| formula | symmetry | system | theory | remark | result |
|---|---|---|---|---|---|
| Ba3Ca | Fm-3m | neutral Ca vacancy, 32-atom cell, Ba-rich | PET-OMat-S (machine-learned potential) | - | formation energy 0.87 eV |
| VTi2Si2Ge(100) slab | Cmmm, no. 65 | t_film = 10.6 Å | PBEsol | - | density of states within about 0.2 eV of the Fermi level 0.684 states/eV per atom |
| mullite-type Fe4Bi2O9 | - | arsenic incorporated on the bismuth sublattice, on 1 of 4 sublattice sites | HSE06 | not the ground state; doubtful: it includes the strain energy of another functional's geometry | substitution energy -0.08 eV |
| Ni3PtSi4(010) slab | P21/m, no. 11 | t_film = 8.5 Å | PET-OMat-S (machine-learned potential) | - | surface energy 1.55 J/m² |
| Zn7Al | C2/m | neutral Zn vacancy (next to 4 Al and 8 Zn), 32-atom cell | WC | - | density of states within about 0.4 eV of the Fermi level 0.327 states/eV per atom |
| HgCd5S2Se4 | P3, no. 143 | gold incorporated on the cadmium sublattice (next to 1 S and 3 Se), on 1 of 15 sublattice sites | PBEsol | doubtful | net spin moment of the cell 0.499 μB; largest spin moment on one atom 0.102 μB |
| ordered Ga0.75Al0.25P0.5As0.5 | Cmm2, no. 35 | neutral phosphorus on the gallium site (site 2 of 2), vs. pure elements, 32 atoms/cell | HSE06 | doubtful: it includes the strain energy of another functional's geometry | formation energy 3.09 eV |
| Ga3NiY3Si2(10-10) slab | P-62m, no. 189 | t_film = 17.6 Å | HSE06 | doubtful: it includes the strain energy of another functional's geometry | surface energy 1.09 J/m² |
| beta-germanium nitride | - | phosphorus incorporated on the nitrogen sublattice (site 2 of 2), on 1 of 24 sublattice sites | HSE06 | - | calculated widest gap near the Fermi level 2.164 eV; calculated gap between filled and empty levels 2.164 eV |
| PdPt3W2(110) slab | Pmm2, no. 25 | t_film = 4.5 Å | PET-OMAD-S (machine-learned potential) | - | surface energy 2.15 J/m² |
| MnCuSeTe | Cm, no. 8 | neutral manganese vacancy defect, 32-atom simulation cell | r2SCAN | - | density of states within about 0.4 eV of the Fermi level 0.600 states/eV per atom; spin polarisation near the Fermi level 7.02 %; net spin moment of the cell 4.224 μB; largest spin moment on one atom 4.332 μB |
| rock-salt PbTe | Fm-3m | Nb substituting for Pb, 1 in 16 | TM | doubtful: the moment doesn't fit the electron count, so bands are partly filled on this k-mesh | net spin moment of the cell 2.871 μB; largest spin moment on one atom 1.919 μB |
| PdRaO2 | Cmcm, no. 63 | neutral oxygen vacancy defect, vs. pure elements, 32 atoms/cell | SCAN | doubtful: it includes the strain energy of another functional's geometry | formation energy 2.98 eV |
| Cu4Ti3Ge2 | P31m, no. 157 | - | r2SCAN | - | lattice constant a 6.159 Å; lattice constant c 3.832 Å |
| Ga3ZnMo2Ta4 | Amm2, no. 38 | - | AM05 | - | density of states within about 0.4 eV of the Fermi level 0.336 states/eV per atom |
| Ta5W4Ru | - | (110) film, about 9 Å thick, with Cu for the outermost Ru | r2SCAN | - | calculated band gap 0.00 eV |
| MgPt4Zn3 | I4/mmm | - | r2SCAN | - | density of states within about 0.4 eV of the Fermi level 0.219 states/eV per atom |
| CeRbSe2(11-20) slab | R-3m, no. 166 | t_film = 4.3 Å | r2SCAN | doubtful: the cell isn't fully relaxed | calculated band gap 0.83 eV |
| V2Cr2GaSe8 | Imm2 | (110) surface, 5.0 Å film | r2SCAN | - | mean distance to the nearest neighbour 2.401 Å; distance between the film's outermost nuclei 3.048 Å; shortest distance between two atoms 2.326 Å |
| Zr4Mg5(110) slab | I4/mmm, no. 139 | t_film = 13.9 Å | WC | doubtful: it includes the strain energy of another functional's geometry | surface energy 2.02 J/m² |
| ordered Hf0.5Zr2.5C2 | C2/m, no. 12 | - | HSE06 | - | calculated band gap 0.00 eV |
| Na2KP(100) slab | Pmmn, no. 59 | t_film = 19.6 Å | PET-OMat-S (machine-learned potential) | - | surface energy 0.39 J/m² |
| Ti8C3N2 | C2/m, no. 12 | bismuth incorporated on the titanium sublattice (next to 3 C and 1 N), on 1 of 16 sublattice sites | r2SCAN | - | lattice constant a 10.64 Å; lattice constant b 6.020 Å; lattice constant c 5.444 Å; mean distance from the doped site to its 4 nearest neighbours 2.521 Å; change in volume per atom 3.698 % |
| HNiOCl | Cm, no. 8 | palladium incorporated on the nickel sublattice, on 1 of 9 sublattice sites | HSE06 | doubtful: it includes the strain energy of another functional's geometry | substitution energy 2.56 eV |
| Sn3NbS8 | P2/m, no. 10 | isolated sheet, thickness 1 layer | mTASK | - | calculated band gap 0.00 eV |
| CrLiBr4 | P2/m, no. 10 | isolated sheet, thickness 1 layer | vdW-DF-C09 | - | cleavage energy 0.39 J/m² |
| NaN3 | R-3m | P substituting for N (4-fold site), 1 in 39 | r2SCAN+D3(BJ)-ATM | - | substitution energy 1.15 eV |
| ordered Ga0.75Al0.25P0.75Sb0.25 | R3m, no. 160 | - | PBEsol | - | formation energy -0.32 eV per atom |
| Ni5MnPd2Pt4Fe4 | P2/m, no. 10 | - | r2SCAN | - | density of states within about 0.4 eV of the Fermi level 0.624 states/eV per atom; spin polarisation near the Fermi level -57.34 %; largest spin moment on one atom 3.991 μB; energy of mixing from Fe2Pt2PdNi3 and Fe2Pt2PdMn3 in the C2/m structure -7.192 meV/atom |
| Sb2SSeTe | - | germanium incorporated on the antimony sublattice (site 4 of 6) in a sheet, on 1 of 18 sublattice sites | LDA | - | calculated gap between filled and empty levels 0.000 eV |
| Ni2Pt4RuIrMo8 | Imm2, no. 44 | - | r2SCAN | - | formation energy -0.07 eV per atom |
| GaZnSc2 | - | thin film exposing the (110) face, thickness t ≈ 9 Å | r2SCAN | - | density of states within about 0.2 eV of the Fermi level 0.811 states/eV per atom |